{"formula": "amorphous gallium-zinc oxide (2:1 Ga:Zn)", "case": "O atom (bonded to 3 Ga; 2.65 Å from the defect) at an O vacancy (charge +2; the missing O was bonded to 2 Ga and 2 Zn; nearest metals Ga at 1.8 Å, Zn at 2.3 Å, Zn at 2.6 Å, Ga at 2.6 Å and Zn at 3.0 Å)", "xc": "r²SCAN", "remark": "not checked against measurements; a learned potential made the glass; includes a lasting rearrangement of the glass; without the cell's charged background, about 0.2 eV higher per unit of positive charge; with the core hole its sign may differ", "O 1s binding energy shift in the initial-state approximation, relative to the O mean in the pristine film [eV]": 0.77, "O 1s binding energy shift without final-state effects, relative to the same atom in the absence of the defect [eV]": 0.33}
{"formula": "gas-phase dissociative ionization e⁻ + GeF4(NCMe) → GeF3(NCMe) + F⁺ + 2 e⁻", "case": "NCMe: acetonitrile", "xc": "r²SCAN-D4//ωB97X-D3(BJ)", "remark": "not checked against measurements", "minimum energy thermochemically required for the reaction at 0 K [eV]": 22.66}
{"formula": "amorphous In-Ga-Zn oxide (In:Ga:Zn = 4:2:3)", "case": "Zn atom (bonded to 4 O; to 5 O without the defect; 2.29 Å from the defect) at an O vacancy (charge +2; the missing O was bonded to 2 In and 2 Zn; nearest metals In at 2.2 Å, Zn at 2.3 Å, Zn at 2.4 Å, In at 2.5 Å and In at 3.4 Å)", "xc": "LAK on r²SCAN geometries", "remark": "such values missed their lab check; a learned potential made the glass", "nuclear quadrupole coupling constant C_Q of ⁶⁷Zn [MHz]": 28.4}
{"formula": "bare (100)-oriented TiN surface", "case": "ordered monolayer of the amine C6H7N (R-NH2 → RNH2*, R = phenyl), areal density 3.2 nm⁻², 2-molecule supercell", "xc": "r²SCAN+rVV10 on rev-vdW-DF2 geometries", "remark": "not checked against measurements", "energy of reaction per attached molecule starting from the unfunctionalised substrate and the gas (negative if downhill) [eV]": -1.33, "work function Φ of the uncoated substrate [eV]": 2.79}
{"formula": "interstitial molecular O2 in amorphous In-Ga-Zn-O with In:Ga:Zn of 1:2:1", "case": "at a site beside a void where it rests at charge 0 as a triplet O2 molecule, with O bonded to In at 2.59 Å, and O bonded to In at 2.45 Å", "xc": "HISS", "remark": "a learned potential made the glass; not checked against measurements, and a related check on crystals missed; one site in one model; includes a lasting rearrangement of the glass", "(0/-1) defect level below the bottom of the conduction band [eV]": 1.88, "(-1/-2) defect level below the bottom of the conduction band [eV]": 0.96}
{"formula": "gaseous H2SO4⁺", "case": "doublet, cation of: sulfuric acid", "xc": "ωB97X-D3(BJ)", "partial charge per OH group (Hirshfeld) [e]": 0.21, "stockholder (Hirshfeld) charge on S [e]": 0.68, "Hirshfeld charge on each O atom that bears no H [e]": -0.05, "spin population on each OH group (Hirshfeld)": 0.01, "Hirshfeld spin on S": 0.01, "Hirshfeld spin population on each O atom that bears no H": 0.49}
{"formula": "SiF2I2* → SiF2I* + I* on the Si-terminated tetragonal WSi2(112) surface", "xc": "harmonic transition-state theory on RPBE//rev-vdW-DF2", "log10 of the reverse rate constant in s⁻¹ at 300 °C, per site at unit coverages": -3.9, "reactive sticking coefficient at 300 °C (log10)": -9.9}
{"formula": "clean Ru(0001) surface", "case": "Si atom (in Cl2Si; bonded to 2 Cl, and to 3 Ru of the surface) of reacted SiH2Cl2 (split into Cl2Si (on Ru) and 2 × H (on Ru)), adsorbate coverage of 0.99 per nm²", "xc": "RPBE ΔSCF on r²SCAN+rVV10 geometries", "remark": "its lab check passed, but had no case like this; other products may be lower", "binding energy of the Si 2p3/2 photoemission line (zero at the Fermi level, calibrated using one measured line) [eV]": 100.20}
{"formula": "gas-phase dissociative electron attachment e⁻ + Hf(NH2)(NMe2)2 → Hf(NH2)(NMe2)⁻ + NMe2", "xc": "B2GP-PLYP-D3(BJ)//ωB97X-D3(BJ)", "remark": "not checked against measurements", "minimum energy thermochemically required for the reaction at 0 K [eV]": 3.80}
{"formula": "the reaction cyclo[C(CH3)(O)CHCHCHCHCH]* → CH3C(O)CHCHCHCHCH* on Mo(110)", "xc": "harmonic transition-state theory on r²SCAN+rVV10//rev-vdW-DF2", "remark": "the same calculation in rev-vdW-DF2 missed its lab check on barriers", "log10 of the forward rate constant in s⁻¹ at 200 °C": 8.8, "log10 of the forward rate constant in s⁻¹ at 300 °C": 9.6, "log10 of the forward rate constant in s⁻¹ at 400 °C": 10.1, "log10 of the reverse rate constant in s⁻¹ at 300 °C": 3.6}
{"formula": "Mo2N", "sg": "I41/amd, No. 141", "case": "vacancy-assisted silicon migration, occupying the Mo lattice site, associated with a missing Mo atom", "xc": "PBEsol on r²SCAN geometries", "remark": "not checked against measurements; the host's order may not be its lowest; the perfect host can distort, which makes this less sure; activation energies built on it missed their lab check", "barrier to long-range 3D migration [eV]": 2.35, "highest saddle-point energy for solute jumps, relative to the most stable solute–vacancy pair [eV]": 2.35}
{"formula": "rock-salt AlN co-doped with 4.17 at.% Zn and 4.17 at.% Hf (cation basis)", "case": "relaxed lattice parameters and positions (zero stress), one Al44Zn2Hf2N48 SQS, no configurational averaging", "xc": "r²SCAN+rVV10", "remark": "this method missed its lab check", "ΔE vs. wurtzite (B4) [meV per formula unit]": 308.5}
{"formula": "one W atom on free-standing monolayer 1T-PtS2 with one S vacancy in the upper face", "xc": "RPBE on r²SCAN+rVV10 geometries", "remark": "not checked against measurements; a trap on the path costs more to leave; from below, a trap on the path costs more to leave; assumes that the spin changes freely", "permeation barrier through the sheet from the upper side, relative to the adsorption site where the atom lands [eV]": 2.24, "penetration barrier from below, relative to the landing site [eV]": 0.38}
{"formula": "unsupported (010) nanosheet comprising 6 cationic layers of orthorhombic Pca21-Hf0.5Zr0.5O2", "case": "polar axis along c, alternating Hf and Zr planes, 1 HCl adsorbed per 27 Å² surface cell on each side", "xc": "r²SCAN on r²SCAN+rVV10 geometries", "remark": "not checked against measurements; sensitive to the arrangement of H", "size of the vacuum-level shift from one face to the other [eV]": 0.00}
{"formula": "elementary step CH3N(CH)CH2CH2N(CH2)CH3* → CH3N(C)CH2CH2N(CH2)CH3* + H* at the Al/Co-terminated (110) surface of CoAl", "xc": "r²SCAN+rVV10//rev-vdW-DF2", "remark": "the same calculation in rev-vdW-DF2 missed its lab check; the slab's lower magnetic state isn't used", "activation energy from the adsorbed reactant [eV]": 0.29}
{"formula": "gas-phase dissociative electron attachment e⁻ + AuMe(N2) → Au(N2)⁻ + CH3", "xc": "CCSD(T)//ωB97X-D3(BJ)", "remark": "not checked against measurements", "minimum energy thermochemically required for the reaction at 0 K [eV]": 0.89}
{"formula": "substitutional O at the Ni site 0.3 Å below the Ni/Si-terminated NiSi(111) surface", "case": "cell edges b₀ < a₀ < c₀, O sits off the site in the optimized structure", "xc": "BEEF-vdW on rescaled rev-vdW-DF2 geometries", "remark": "the same calculation in rev-vdW-DF2 missed its lab check on pure metals", "substitutional formation energy (O from H2O(g) − H2(g), Ni to ferromagnetic solid Ni) [eV]": 0.23}
{"formula": "(Y, Ta) co-doped monoclinic HfO2 (P21/c) with 6.25% Y and 6.25% Ta on the cation sites", "case": "Hf28Y2Ta2O64 SQS supercell, one configuration, matched to the polar phase's (001) plane at -2% biaxial strain, own lowest-energy orientation", "xc": "r²SCAN+rVV10", "ECN of O": 3.4, "d_mean(O), bond length [Å]": 2.107}
{"formula": "ytterbium-doped ZrO2 in the polar Pca2_1 phase, Yb on 18.8% of cation sites with compensating V_O on 4.69% of O sites", "case": "stress-free, one Zr26Yb6O61 SQS, monodomain, 1 = long axis, 3 = polarization direction with fluorite as the nonpolar reference", "xc": "r²SCAN+rVV10", "remark": "the polar phase is strongly distorted", "clamped-ion elastic stiffness constant c33 [GPa]": 424}
{"formula": "Sc2Ir", "sg": "Fd-3m, No. 227", "case": "r2SCAN-optimized geometry", "xc": "r²SCAN + SOC", "ρ₀ × λ, isotropic constant electron mean free path [×10⁻¹⁶ Ω m²]": 37.8}
{"formula": "the aqueous equilibrium [Ti(OH)4(H2O)2] + C6H9NO6 ⇌ [Ti(C6H6NO6)(OH)(H2O)] + 4 H2O", "case": "ligand, in any protonation state: nitrilotriacetate", "xc": "PBE0-D3(BJ)/SMD//B3LYP-D4 with 12 explicit outer waters", "remark": "not checked against measurements, and ωB97M-V/SMD's mean absolute error on binding constants is 1.8 log units; a structure keeps a stray imaginary mode", "log K at 25 °C": 17.7}
{"formula": "baddeleyite-type HfO2", "case": "Sn_Hf–Vac_O, charge +1, spin 1/2, on the O site with 3 Hf at a mean 2.08 Å, about C1 symmetry, nucleus: Hf with 6 O at 2.01 to 2.21 Å, 3.38 Å from the atom with the most spin", "xc": "HSE06", "remark": "this charge is never the stable one", "Voronoi spin population of the atom [electrons]": 0.031, "atomic p spin population ρ_p (PAW sphere) [electrons]": 0.001, "atomic d spin population ρ_d (PAW sphere) [electrons]": 0.004}
{"formula": "(21-30)-oriented 180° domain wall in Al0.833Ga0.167N with the wurtzite structure", "case": "IDB* structure, kink-kink separation 2.5 cells, kink-mediated wall motion using the existing kinks, one random occupation of 216 sites", "xc": "r²SCAN+rVV10", "cell length a (monodomain) [Å]": 3.115, "c-axis lattice parameter (single domain) [Å]": 5.012}
{"formula": "non-crystalline SiO2", "case": "reaction Si-O + H2S → Si-SH + H-O of one molecule with one Si-O bond, product state for one 1.64 Å Si–O bond chosen for a low-energy transition state, attacked Si bonded to 4 O, leaving O bonded to 2 Si with a bond angle of 128°", "xc": "r²SCAN+rVV10", "remark": "a learned potential made the glass", "Bader charge on Si at the site of attack [e]": 3.12, "partial charge (Bader) on the leaving O [e]": -1.44, "net atomic charge of the molecule's S from Bader analysis [e]": -0.65, "Bader charge on the transferred H atom [e]": 0.65}